First-principles data

Within r²SCAN+rVV10, Zn5MnHf6(001) (Immm, orthorhombic) (t_film = 13.7 Å) is found to have an E_vac − EF of 4.52 eV.
Within DFT (PBEsol), the point defect Mg_{Zn}⁰ in ZnPt4Mg3 (I4/mmm, tetragonal) (simulation box of 32 atoms) is found to have a mean density of states in a window of roughly ±0.4 eV centred on EF of 0.247 states/eV per atom.
Within HSEsol, Ag2ScY3(101) (P4/mmm, tetragonal) (t_film = 13.6 Å) is found to have an E_vac − EF of 3.45 eV.
Within HISS, a (001) film of ZrTa8Nb2 (about 7 Å thick (on the ordered crystal's own axes), with V for the outermost Ta) is found to have an E_vac − EF of 3.83 eV.